First-principles data

- gas-phase dissociative electron attachment e⁻ + W(CO)4(NCMe) → W(CO)3(NCMe)⁻ (rearranged) + CO, NCMe: acetonitrile: B2GP-PLYP-D3(BJ)//ωB97X-D3(BJ) (remark: not checked against measurements) thermochemical threshold energy at 0 K -0.10 eV
- FeCo [Pm-3m], under [110] uniaxial tensile stress: DFT-PBEsol (remark: past the first instability in PBEsol) shortest Co-Fe distance (among the unstrained crystal's neighbours, at the highest stress) 2.38 Å, longest Co-Fe distance (among the unstrained crystal's neighbours, at the highest stress) 2.78 Å, shortest Co-Co distance (among the unstrained crystal's neighbours, at the highest stress) 2.54 Å, longest Co-Co distance (among the unstrained crystal's neighbours, at the highest stress) 3.19 Å, shortest Fe-Fe distance (among the unstrained crystal's neighbours, at the highest stress) 2.54 Å, longest Fe-Fe distance (among the unstrained crystal's neighbours, at the highest stress) 3.19 Å
- reaction SiH3CH3* → CH3* + SiH3* on Si-terminated MnP-type RhSi(011) (axes b < a < c) precovered with 8.8 CH3 per nm², lateral cell area: 1.58 nm²: RPBE//rev-vdW-DF2 (remark: the layer rearranges into a lower form than its reference; the layer has a lower arrangement that the search missed; counts from the reactant's rearranged layer; the top may be too high, as its layer is in a higher form than the reactant's; the search may have missed a lower arrangement of the layer; only an estimate, as no saddle converged; the reactant is unbound in this method, so this means little) activation barrier from the adsorbed reactant 4.29 eV
- gaseous InMe2(CF3), name: dimethyl(trifluoromethyl)indium: binary-encounter-Bethe (BEB) theory on G0W0 levels//ωB97X-D3(BJ) (remark: not checked against measurements) total electron-impact ionization cross section at 100 eV 15.5 Å², total electron-impact ionization cross section at 200 eV 13.3 Å², total electron-impact ionization cross section at 500 eV 8.43 Å², total electron-impact ionization cross section at 1000 eV 5.28 Å²
- amorphous InGaO_x (In/Ga = 1/2), In atom (bonded to 6 O; to 5 O without the defect; 3.65 Å from the defect) at an O vacancy holding one H (charge -1; as H on metal; the missing O was bonded to 1 In and 2 Ga; nearest metals Ga at 1.8 Å, In at 2.1 Å, Ga at 2.4 Å, In at 3.0 Å and Ga at 3.6 Å): HSE06 on r²SCAN geometries (remark: such values missed their lab check, which had only other elements; a learned potential made the glass; it may ionize in a larger cell; metals trap two of the electrons, and in HSE06 such forms are almost never as stable as charge +1) quadrupole coupling C_Q of ¹¹⁵In 319 MHz
- monolayer PbGeSSe in the SnS structure (Ge, S above, Pb, Se below), optimized from a polar starting geometry: r²SCAN+rVV10 (remark: not checked against measurements; another form is lower than the polar one) lattice constant along the armchair axis 4.581 Å, lattice constant along the zigzag axis 3.937 Å, thickness between its outer atomic planes 2.80 Å, polar displacement of the metals along the armchair axis 0.486 Å, in-plane 2D polarization 353 pC/m, electrostatic potential step (vacuum above minus below) -1.200 V
- Ge(001)-2×1 surface without adsorbates, band of the antisymmetric B-H stretch of BH2 bonded to two Ge (one mode per cell) at the reacting site after the step BH3(g) → BH2* + H* (at the two atoms of one dimer (bare Ge and bare Ge)), A_cell = 2.6 nm²: rev-vdW-DF2 (remark: not checked against measurements; other bonds also changed, which the equation doesn't show; the product may have lower forms) infrared intensity (per cell, field normal to the surface) 0.0 km/mol
- corundum (Al₂O₃), Os_Al center, charge +2, spin 3/2, about C3 symmetry, nucleus: Al with 6 O at 1.84 to 1.98 Å, 3.52 Å from the atom with the most spin, mean of 3 alike: hybrid DFT (HSE06) (remark: the isotropic part lacks core polarization) isotropic ²⁷Al hyperfine coupling a 1.51 MHz, axial ²⁷Al hyperfine coupling b (A∥ = a + 2b) 0.60 MHz
- amorphous InGaO_x (In/Ga = 2/1), O atom (bonded to 3 In; 3.23 Å from the defect) at interstitial H (charge +1; as a hydroxyl; nearest metals In at 2.5 Å, In at 2.6 Å, In at 2.8 Å, Ga at 2.8 Å and In at 3.1 Å): LAK on r²SCAN geometries (remark: such values missed their lab check; a learned potential made the glass) quadrupole coupling C_Q of ¹⁷O 5.06 MHz
- cubic In₂O₃, Br_O center, net magnetization 1 μB (q = +2), 0 μB (q = +1): HISS (remark: the host also self-traps holes; such barriers missed their lab check, and real ones can be far lower) classical capture barrier from the configuration-coordinate curves (hole capture at charge +1) 0.05 eV, Marcus capture barrier (hole capture at charge +1) 0.05 eV
- Al(CH₃)₃I* → Al(CH₃)₃* + I* on η2-CuAl(001) (Al/Cu-terminated, axis convention b < c < a): harmonic transition-state theory on optB88-vdW//rev-vdW-DF2 (remark: the same calculation in rev-vdW-DF2 missed its lab check on barriers; only an estimate, as no saddle converged) log10 of the forward rate constant in s⁻¹ (200 °C) 10.0, log10 of the forward rate constant in s⁻¹ (300 °C) 10.6, log10 of the forward rate constant in s⁻¹ (400 °C) 11.1, log10 of the backward rate constant in s⁻¹ (300 °C, per site at unit coverages) 7.6
- quartz-type GeO₂, F_O–F_O pair, charge +1, spin 1/2, about C1 symmetry, nucleus: F with 1 Ge at 1.79 Å, part of the defect, 2.18 Å from the atom with the most spin: hybrid DFT (HSE06) (remark: this charge is never the stable one) net spin on the atom (in its Voronoi cell) 0.103 electrons, net s spin on the atom (in its PAW sphere) 0.008 electrons, net p spin on the atom (in its PAW sphere) 0.066 electrons
- amorphous In-Ga-Zn-O (In:Ga:Zn = 1:1:4), O atom (bonded to 1 In, 1 Ga and 2 Zn; 3.67 Å from the defect) at interstitial H (charge -1; as a hydroxyl; nearest metals Ga at 2.4 Å, Ga at 2.6 Å, Ga at 2.6 Å, Zn at 2.7 Å and Zn at 2.8 Å): HSE06 on r²SCAN geometries (remark: such values missed their lab check; a learned potential made the glass; it may ionize in a larger cell; metals trap two of the electrons, and in HSE06 such forms are almost never as stable as charge +1; includes a lasting rearrangement of the glass) quadrupole coupling C_Q of ¹⁷O 1.89 MHz
- exchange reaction TaHI₄(g) + BH₃(g) → TaH₂I₃(g) + BH₂I(g): collision-limit rate theory on ωB97M-V//ωB97X-D3(BJ) (remark: not checked against measurements; no saddle was found, and the real rate may be far lower; the pair may be trapped as a complex) log10 of an upper bound on the rate constant in cm³ molecule⁻¹ s⁻¹ (100 °C, high-pressure limit) -16.1, log10 of an upper bound on the rate constant in cm³ molecule⁻¹ s⁻¹ (200 °C, high-pressure limit) -14.3, log10 of an upper bound on the rate constant in cm³ molecule⁻¹ s⁻¹ (300 °C, high-pressure limit) -13.2, log10 of an upper bound on the rate constant in cm³ molecule⁻¹ s⁻¹ (400 °C, high-pressure limit) -12.3
- TaC [Fm-3m], V_Ta–Br complex, Br adjacent to 5 Ta and 9 C, with off-site displacement of host C: DFT (r2SCAN) shortest Br-Ta distance 2.52 Å, shortest Br-C distance 2.69 Å, distance of Br from the nearest ideal C site (a vacated one) 0.27 Å, distance of Br from the nearest vacated Ta site 2.0 Å
- ferroelectric NbLiO₃ [R3c], Au_Nb center: G₀W₀@r²SCAN + r²SCAN relaxation energies (remark: spin-orbit coupling matters here, and is left out; less sure for a partly filled d or f shell; a charge may not be stable; the host's gap is unsure; not converged with the cell's size; not checked against measurements) transition level above valence band (-2/-3) 3.47 eV, transition level above valence band (-3/-4) 3.53 eV
- N₂O* → NO* + N* on Ru(0001) already carrying 2.9 × 10¹⁴ CH₂CHCH₂/cm², lateral cell area: 1.02 nm²: harmonic transition-state theory on optB88-vdW//rev-vdW-DF2 (remark: the same calculation in rev-vdW-DF2 missed its lab check on clean surfaces' barriers) log10 of the forward rate constant in s⁻¹ (200 °C) 12.0, log10 of the forward rate constant in s⁻¹ (300 °C) 12.2, log10 of the forward rate constant in s⁻¹ (400 °C) 12.3, log10 of the backward rate constant in s⁻¹ (300 °C, per site at unit coverages) -5.3, log10 of the reaction probability per collision from the gas (300 °C, if the layer doesn't block it) 0.0
- wurtzite ZnO, Ag_Zn center, -1 charge state, 1 × 10²⁰ defects per cm³, excluding phonon scattering by free carriers: PBEsol (partly with r²SCAN force constants) + T-matrix and Boltzmann transport (remark: the same calculation in r2SCAN missed its lab check on dopants that give free carriers; the defect's scattering is probably a little low; the longest shear waves are probably too slow; rough, as an atom is too loosely held to be harmonic) mean phonon-defect scattering rate from the force-constant change alone (0.5 THz) 0.20 ns⁻¹, mean phonon-defect scattering rate from the force-constant change alone (1 THz) 33 ns⁻¹
- aqueous-phase reaction of F⁻ with the gallium silicate model cluster SiF₃–OGa(OH)₂(H₂O) that breaks the Si–O bond, extra explicit waters: 3, etchant: 1 M, mechanism: associative: ωB97M-V/SMD//B3LYP-D4 (remark: this method missed its lab check; the change with temperature is unreliable; the metal has fewer neighbors than in many solids, so may react far more easily than its film; the metal may hold too few waters; forms with a further bridge, which can be much lower, were left out) Gibbs energy barrier at 80 °C (largest rise from the reactants or any minimum reached first) 31.4 kJ/mol, log10 of the Eyring rate per bond in s⁻¹ (80 °C, 1 mol/L of etchant) 8.2
- interstitial O near the interface of amorphous Al2O3 on amorphous SiO2, 5.5 Å into the amorphous SiO2 from interface 1, bonded to 2 Si at charge +1, bonded to 2 Si at charge -2: hybrid DFT (HSE06) (remark: one site in one model; the defect moves or rebonds away from this site) net spin moment (charge state +1) 1 μB, length of the O atom's shortest bond, to Si (charge state +1) 1.560 Å, intrinsic atomic orbital (IAO) charge of the O atom (charge state +1) -0.90 e, largest Hirshfeld spin of one atom, on O (charge state +1) 0.47 μB
- bare Co(0001) surface, C atom (in C5H16NSi2; bonded to 3 H and Si; one of 5 alike) of reacted SiMe3(NHSiMe3) (split into C5H16NSi2 (on Co) and CH3 (on Co)), 0.68 nm⁻² coverage: r²SCAN+rVV10 (remark: other products may be lower) shortest bond length C-H 1.09 Å, longest bond length C-H 1.10 Å, bond length C-Si 1.89 Å, height above the adsorbate-free surface's top heavy atom 3.3 Å
- hydroxylated monoclinic HfO₂(-111) with terminal and bridging OH densities of 2.3 and 2.3 nm⁻² respectively, band of the Hf-Cl stretch of Cl bonded to Hf (2 modes per cell) at the reacting site after the step O-HfCl3* + H2O → O-HfCl2(OH)* + HCl (earlier: HfCl4 binds at O-H and loses Cl as HCl), A_cell = 1.3 nm²: r²SCAN+rVV10 (remark: such values missed their lab check in r2SCAN+rVV10; the product may have lower forms; less sure, as it couples to atoms that were held) harmonic wavenumber (intensity-weighted mean) 359 cm-1, harmonic wavenumber with D in place of H 353 cm-1
- reaction SiH₃CH₃* → CH₃* + SiH₃* on Si-terminated tetragonal MoSi₂(112) precovered with 19.4 Mo per nm², lateral cell area: 1.24 nm²: r²SCAN+rVV10//rev-vdW-DF2 (remark: not checked against measurements; an adsorbed state may be short-lived; it may split as it lands; the surface itself rearranges; the layer rearranges into a lower form than its reference) reaction energy (each species adsorbed separately) -1.51 eV
- N-decorated V_O near the interface between Al₂O₃ and Al₀.₂₅Ga₀.₇₅N(0001), Al₀.₂₅Ga₀.₇₅N(0001)/a-Al₂O₃, Ga face, interface 1, distance 0.8 Å into a-Al₂O₃: hybrid DFT (HSE06) (remark: one site in one model) net spin moment (charge state 0) 1 μB, length of the N atom's shortest bond, to Ga (charge state 0) 1.846 Å, intrinsic atomic orbital (IAO) charge of the N atom (charge state 0) -0.69 e, largest Hirshfeld spin of one atom, on N (charge state 0) 0.73 μB
- BN [F-43m], Pt_B center, under the most favourable growth conditions for the dopant, Δμ_Pt = 0 eV and Δμ_B = -1.6 eV relative to the elemental phases: r²SCAN with HSE06 band edges (remark: not converged with the cell's size; an unsure finite-size correction; not checked against measurements) formation energy with Fermi level at valence band top (charge +3) 8.70 eV, formation energy with Fermi level at valence band top (charge +2) 8.74 eV, formation energy with Fermi level at valence band top (charge -3) 26.14 eV
- SiO₂ on polar-face GaN, N atom (bonded to 3 Ga at 1.83 to 1.84 Å; 0.0 Å from the defect's centre; 1.0 Å into the GaN from the interface at the N face (000-1) of GaN) at an N dangling bond (backed by three Ga) (charge -1; 1.0 Å into the GaN from the interface at the N face (000-1) of GaN) in a stack: PBEsol ΔSCF on HSE06 geometries (remark: atoms' shifts narrowly missed their lab check; one small model of the interface) core-level N 1s binding-energy shift (relative to the same atom without the defect) -2.45 eV, initial-state part of the N 1s shift (relative to the same atom without the defect) -1.98 eV, final-state (screening) part of the N 1s shift (relative to the same atom without the defect) -0.47 eV
- Si3Ge (P-4m2) with Mg on 6.25% of the Ge sites (7.5×10²⁰ cm⁻³), ordered alloy, periodic array of neutral dopants, at the undoped r2SCAN lattice, no spin-orbit coupling: LAK on r²SCAN geometries (remark: not checked against measurements; its carriers are neither clearly free nor bound) magnetic moment per dopant 1.42 μB, magnetic moment on Mg 0.04 μB, magnetic moment on Mg's neighbors 0.30 μB
- third intermediate in the aqueous cleavage of the Si-O bond of SiF3-OAl(OH)3⁻ (a cluster model of a silicate of Al) by H3PO4, 3 further explicit waters, etchant at 1 mol/L, associative path; at this point: adduct: ωB97M-V/SMD//B3LYP-D4 Si-O Wiberg bond order (bond to the leaving group) 0.44, intrinsic atomic orbital charge on the central Si 1.96 e, intrinsic atomic orbital charge on the leaving O -0.85 e
- ZrSi₂ [Cmcm], Os_Si center, lowest-energy inequivalent site, rich limits bounded by the elemental phases or spontaneous vacancy formation, competing compounds not considered: PBEsol on r²SCAN geometries (remark: not checked against measurements) solution energy (Zr-rich, Os from bulk Os) 0.38 eV, solution energy (Si-rich, Os from bulk Os) 1.52 eV
- tantalum diffusing through bulk copper: DFT-PBEsol (remark: the same calculation in r2SCAN missed its lab check) activation energy including any defect formation 1.97 eV
- Ti(OiPr)4 adsorbed on hydroxylated β-Ga2O3(010), with 5.8 terminal OH and 5.8 bridging OH per nm², not dissociated, surface concentration 0.49E14 cm-2: r²SCAN+rVV10 deformation energy of the surface 1.00 eV, deformation energy of the adsorbate 0.99 eV, interaction energy of the deformed adsorbate and surface -3.99 eV, nonlocal dispersion term of the adsorption energy -0.99 eV
- Si₂H₆ decomposition (Si₂H₆* → 2 SiH₃*) on Si-terminated NbSi₂(10-12) predosed with 7.8 CH₃O per nm², lateral cell area: 1.53 nm²: harmonic transition-state theory on RPBE//rev-vdW-DF2 (remark: the surface itself rearranges; the layer rearranges into a higher form than its reference, and a lower one may exist; the barrier may be too low, as DFT didn't follow the whole path) log10 of the backward rate constant in s⁻¹ (300 °C, per site at unit coverages) -5.6